CuNi2Se4 (Fd-3m) / r2SCAN / density of states at the Fermi level: 0.46 per eV per atom
Ni3In (Pm-3m) / r2SCAN / mean Bader effective charge QB of Ni: -0.18 e / mean Bader effective charge QB of In: 0.54 e
TaV2Si6 (C222) / r2SCAN / shear elastic modulus: 156 GPa / E-modulus: 368 GPa / Poisson's ratio σ: 0.18 / ρ_calc: 6.31 g cm⁻³ / bulk modulus under hydrostatic loading: 188 GPa / universal anisotropy index A^U: 0.05
C11H8Cl2N2O2 (P-1) / r2SCAN+rVV10 shifted to the HSE06 gap / refractive index at 589 nm for light polarized at 33° to a: 1.63 / refractive index at 589 nm in a direction 27° from the b axis: 1.85 / refractive index (589 nm, 25° from c): 1.97
Ag3AsO4 (C2/c) / r2SCAN shifted to the HSE06 gap / computed absorption edge offset above Eg: 0.73 eV / absorption threshold for vertical transitions at α = 10 μm⁻¹: 3.20 eV / absorption coefficient at 589 nm from direct transitions: 1.3 per μm / photovoltaic efficiency limit of a 0.5 μm film from direct optical transitions: 12.8 %
Y2Rh3Ge (R-3m) / r2SCAN / shear elastic modulus: 54.6 GPa / E-modulus: 146 GPa / Poisson's ratio σ: 0.34 / ρ_calc: 8.77 g cm⁻³ / bulk modulus under hydrostatic loading: 148 GPa / universal anisotropy index A^U: 1.2
CaZnHf2N4 (Cmcm) / r2SCAN / bulk modulus: 171 GPa
La3Rh2Pt7 (R-3m) / r2SCAN / bulk modulus: 169 GPa